r²SCAN+D3 run on CaC2-type KO2 finished: μ_spin(O) = 0.32 μB
GGA-PBEsol run on tetragonal CsO2 (I4/mmm, no. 139) finished: μ_spin(O) = 0.31 μB